When ordered CaHg$_{0.5}$Zn$_{0.5}$Se$_2$ in R3m is calculated with vdW-DF2, the theoretical minimum direct band gap is 0.305 eV.

When Cd5MgS4Se2 in Pmm2 is calculated with PET-OMAD-S (machine-learned potential), the volume per atom is 25.5 Å3/atom.